Task: estimate the PBEsol result for Y2Si3 (space group Fdd2, No. 43).
Answer: θD from elastic constants 414.1 K

Q: What does SevenNet-l3i5 (machine-learned potential) give for Rb2ZnCdOSe2 (space group Cm, No. 8)?
A: The θD from elastic constants is 177.3 K.

Task: estimate the PBEsol result for BaMgCu2 (space group R-3m).
Answer: θD from elastic constants 207.6 K

Q: What does HSE06 give for VRuCo2 (space group P4/mmm, No. 123)?
A: The θD from elastic constants is 599.9 K.

Task: estimate the PBEsol result for Ba2CdH6 (space group P-3m1).
Answer: θD from elastic constants 337.4 K

Task: estimate the PBEsol result for HgCd2STe2 (space group C2).
Answer: θD from elastic constants 175.1 K

Q: What does PET-OMAD-S (machine-learned potential) give for ordered In0.8Al0.2P0.8Sb0.2 (space group Imm2, No. 44)?
A: The θD from elastic constants is 271.7 K.

Q: What does PBEsol give for Pd4Si (space group Cmmm, No. 65)?
A: The θD from elastic constants is 334.8 K.